DFT results

Ca2Y4Ag3 in Amm2 by LDA (remark: doubtful: it includes the strain energy of another functional's geometry) -> alloy formation enthalpy from the P-62m parent compounds Ca2Ag and Y2Ag 49.87 meV per atom